First-principles data

α-quartz SiO2 in P3221, F on O's site next to a vacancy of O, charge 0, spin 1/2, about C1 symmetry, nucleus: F with 1 Si at 1.59 Å, part of the defect, 2.83 Å from the atom with the most spin by DD-PBE0 on HSE06 geometries -> isotropic ¹⁹F hyperfine coupling constant 31.2 MHz, b(¹⁹F) in A∥ = a + 2b 6.30 MHz, local spin population from Voronoi analysis 0.012 electrons
OH-terminated amorphous Al2O3 (7.2 OH nm⁻²), WCl5 adsorbed on a full inhibitor layer of (dimethylamino)trimethylsilane (bound by SiMe3(NMe2) + H* → SiC3H9* + C2H7N; 2.7 per nm²), A = 1.11 nm², P = 10 Pa by transition-state theory on optB88-vdW//r²SCAN+rVV10 (remark: not checked against measurements; one patch of a glass that a learned potential made; the slab has a lower form; with estimated vibrations) -> log10(θ) at adsorption-desorption equilibrium for the intact molecule, 400 °C, reactions ignored -7.1
amorphous Ga2O3, O atom (bonded to 3 Ga; 3.81 Å from the defect) at an O vacancy (charge 0; the missing O was bonded to 3 Ga; nearest metals Ga at 1.5 Å, Ga at 1.6 Å, Ga at 2.5 Å, Ga at 3.3 Å and Ga at 3.3 Å) by r²SCAN (remark: not checked against measurements; a learned potential made the glass; with the core hole its sign may differ) -> initial-state chemical shift of the O 1s binding energy from its mean in the defect-free film 0.34 eV, initial-state ΔBE(O 1s) vs. the same atom without the defect -0.08 eV
gas-phase reaction SiCl3(Me-amd) → SiCl2(Me-amd) + Cl, Me-amd: N,N'-dimethylacetamidinato by a collision-limit estimate on PBE0-D3(BJ) (remark: not checked against measurements) -> log10 k∞ (s⁻¹), upper bound, 200 °C -30.6, log10 k∞ (s⁻¹), upper bound, 300 °C -22.2, log10 k∞ (s⁻¹), upper bound, 400 °C -16.3
gaseous SiCl3(NSi2H6), name: trichloro(disilylamino)silane by binary-encounter-Bethe (BEB) theory on Hartree-Fock orbitals with an ωB97M-V threshold (remark: not checked against measurements) -> total electron-impact ionization cross section at 12 eV 0.225 Å², total electron-impact ionization cross section at 15 eV 1.86 Å², total electron-impact ionization cross section at 20 eV 6.83 Å², total electron-impact ionization cross section at 30 eV 14.0 Å², total electron-impact ionization cross section at 50 eV 19.5 Å², total electron-impact ionization cross section at 70 eV 20.5 Å²
gaseous BClBr, name: bromochloroboron by PBE0-D3(BJ)//ωB97X-D3(BJ) (remark: not checked against measurements) -> ionisation energy (vertical) 8.69 eV, E(neutral) − E(anion) with both at the neutral equilibrium geometry 0.65 eV, EA_ad 1.32 eV, vertical detachment energy of the anion 2.20 eV
SiCl3CH3 adsorbed on Ru(0001) by detailed balance with unit sticking on r²SCAN+rVV10//rev-vdW-DF2 (remark: the same calculation in rev-vdW-DF2 missed its lab check on binding energies) -> log10(kd/s⁻¹) for desorption at 200 °C 7.5, log10(kd/s⁻¹) for desorption at 300 °C 8.9, log10(kd/s⁻¹) for desorption at 400 °C 9.9
interstitial H in non-crystalline In-Zn oxide of metal ratio In:Zn = 1:5, site mean by HSE (remark: a learned potential made the glass; not checked against measurements; leaves out levels buried in the valence band, so may be too shallow; some of its traps are shallow in r2SCAN, and may ionise in a larger cell) -> filled Kohn-Sham defect level relative to the conduction band minimum (charge -1, as a hydroxyl beside two trapped electrons) -0.55 eV
NiF2 (110) surface, reaction Ni* + 2 F* + HCl(g) → Ni vacancy + NiFCl(g) + HF(g) at a top Ni atom (originally bonded to 5 F), 1.20 nm² supercell by rev-vdW-DF2//r²SCAN+rVV10 (remark: r2SCAN+rVV10 missed its lab check on which materials etch; its electronic state is in doubt) -> overall reaction energy, normalized per atom removed 3.52 eV
amorphous Ga-Zn oxide (Ga:Zn = 1:2), Ga atom (with a share of the trapped electrons; neighbours O at 1.82, 1.89 and 1.89 Å; nearest metal Ga at 2.52 Å; 1.57 Å from the defect) at an O vacancy (charge 0; the missing O was bonded to 2 Ga and 1 Zn; nearest metals Ga at 1.5 Å, Ga at 1.6 Å, Zn at 2.0 Å, Zn at 2.7 Å and Zn at 3.6 Å) by LAK ΔSCF on r²SCAN geometries (remark: not checked against measurements; a learned potential made the glass) -> Ga 2p BE shift vs. mean Ga BE of the defect-free film -0.34 eV
zinc oxide, interstitial hydrogen atom complexed with a missing zinc atom, charge -1, Cs symmetry, local vibrational mode: the highest of 5 found about its light atoms, mainly a stretch of O-H by r²SCAN (remark: further local modes may be missing) -> vibrational frequency in the harmonic approximation 3481 1/cm, harmonic wavenumber with deuterium substituted for the hydrogen atom of the defect 2535 1/cm, harmonic vibrational frequency with ¹⁸O substituted for ¹⁶O at an O site 0.98 Å from the defect H atom 3470 1/cm
AlN(0001) face with θ_OH = 3/4 and θ_H2O = 1/4 on the topmost Al sites, etch step *Al + *OH + HBr(g) → *Al-Br + H2O(g) (HBr turning OH into H2O), cell area 1.00 nm² by RPBE//r²SCAN+rVV10 (remark: not checked against measurements; other bonds change too; the polar slab has an unscreened field; the surface is metastable, as it has a lower form) -> reaction energy from separated reactants to separated products -0.04 eV, ΔE_rxn from isolated reactants to adsorbed products (before desorption) 0.49 eV, E_des of the gaseous product -0.53 eV
a free-standing (111) film of 4 cation layers cut from polar orthorhombic (Pca21) Hf0.5Zr0.5O2, polar axis c, Hf and Zr in alternate planes, bare by r²SCAN+rVV10 (remark: this method missed its lab check) -> (d_1,2 − d_bulk)/d_bulk for cation planes numbered from the +P face 0.2 %, (d_2,3 − d_bulk)/d_bulk for cation planes numbered from the +P face 0.4 %, (d_3,4 − d_bulk)/d_bulk for cation planes numbered from the +P face 0.1 %
wurtzite GaN with Mg on 8.33% of the cation sites and Hf on 8.33% of the cation sites, (0001) film at +2% biaxial strain, one quasi-random Ga40Mg4Hf4N48 cell by r²SCAN+rVV10 -> cell volume per cation 24.04 Å^3, c/a 1.555, average internal structural parameter u 0.3868, in-plane film stress, averaged over the two in-plane directions (tensile > 0) 7.2 GPa
Mo-for-Ni substitution in amorphous Ni60Nb40, mean of the per-site values by RPBE on r²SCAN geometries (remark: the same calculation in r2SCAN missed its lab check; a learned potential made the glass; only 1 site gave a value; sites were chosen for an easy hop of the host's atom) -> difference in vacancy-mediated diffusion activation energy from Ni self-diffusion, taken as barrier difference less vacancy binding energy -0.09 eV
hydroxylated monoclinic HfO2(-111), with 2.3 terminal OH and 2.3 bridging OH per nm², surface Hf atom (bonded to 7 O; 1.8 Å below the adsorbate-free surface's top heavy atom) beside reacted EtCOOH (split into C3H5O2 (on Hf) and H (on O)), coverage 0.76 per nm² by r²SCAN ΔSCF on r²SCAN+rVV10 geometries (remark: its lab check passed, but had no case like this; its calibration, in a metal, may not carry over; other products may be lower; less sure for a transition metal in a compound) -> Hf 4f7/2 XPS binding energy referred to the vacuum level of the surface before adsorption and calibrated to a single measured peak 21.49 eV
amorphous multicomponent oxide with In, Ga and Zn cations in a mole ratio of 3:1:2, O atom (neighbours Zn at 2.00 Å (which has 4 O), Zn at 2.00 Å (4 O), Ga at 2.09 Å (5 O), In at 2.16 Å (6 O)), no defects, quench #1 by r²SCAN ΔSCF (remark: not checked against measurements; a learned potential made the glass) -> O 1s BE shift vs. mean O BE of the defect-free film -0.15 eV
zinc blende AlN with Ca on 4.17% of the cation sites and Hf on 4.17% of the cation sites, stress-free, one quasi-random Al44Ca2Hf2N48 cell by GGA-PBEsol (remark: not checked against measurements) -> total energy relative to the wurtzite structure 67.2 meV per formula unit
hafnium in P63/mmc, H bound to a monovacancy, H adjacent to 3 Hf, relative to the vacancy-free host and H2 gas by r²SCAN+rVV10 on rescaled r²SCAN geometries (remark: not checked against measurements) -> solution energy without ZPE correction 1.72 eV, ΔE_sol (with r2SCAN ZPE correction) 1.79 eV
Si(100)-(2×1), with one OH and one H on each dimer, and every OH on the same side of the row, Cl atom (bonded to Al; one of 3 alike) of intact adsorbed AlCl3, coverage 0.85 per nm² by r²SCAN on r²SCAN+rVV10 geometries -> ground-state Bader charge of Cl -0.81 e, q_Bader(Cl) with the core hole (hole charge included) 0.00 e, Bader electron gain ΔN of the adsorbate in response to core ionization (overestimates the transferred charge) 0.09, range (max − min) of Cl 2p3/2 shifts over like atoms in the initial-state approximation 0.31 eV
WSe2 (2H polytype, P63/mmc) containing 6.7×10²⁰ Ta atoms per cm³ on 4.17% of its W lattice sites, bulk layered compound, periodic impurities in the neutral charge state, lattice vectors from r2SCAN+rVV10 before doping, SOC off by HSE06 on r²SCAN+rVV10 geometries (remark: this method missed its lab check) -> calculated band gap change of the undoped host at the same hole concentration in a jellium background -0.030 eV
gaseous Ir(PF3)4, name: tetrakis(trifluorophosphine)iridium by binary-encounter-Bethe (BEB) theory on Hartree-Fock orbitals with an ωB97M-V threshold (remark: not checked against measurements; Hartree-Fock's electronic state may differ from DFT's) -> total electron-impact ionization cross section at 70 eV 22.1 Å², total electron-impact ionization cross section at 100 eV 23.7 Å², total electron-impact ionization cross section at 200 eV 21.7 Å², total electron-impact ionization cross section at 500 eV 14.3 Å², total electron-impact ionization cross section at 1000 eV 9.08 Å²
hydrogen at the Σ5 (210)[001] symmetric tilt grain boundary in bcc tungsten, solute concentration at the boundary of 1 atom/0.90 nm² by r²SCAN (remark: only its sign was checked against measurements) -> Rice-Wang change in work of separation per solute atom, solute left in its as-cleaved position (negative if embrittling) -0.68 eV, solute-induced change in work of separation, without solute migration to a more stable surface site -0.12 J/m2
ferroelectric LiTaO3 in R3c, N on O's site by r²SCAN with HSE06 band edges (remark: this method missed its lab check on levels) -> ZPL energy for electron capture by the 0 charge state 3.32 eV, reorganisation energy λ for electron capture by a centre of charge 0 1.35 eV, mean phonon energy ħω for electron capture at q = 0 60 meV, lower bound on the HR factor for electron capture at charge 0 22.6, classical energy barrier to non-radiative electron capture by the defect in charge state 0 0.72 eV, emission bandwidth at 300 K for electron capture by a center of charge 0 0.74 eV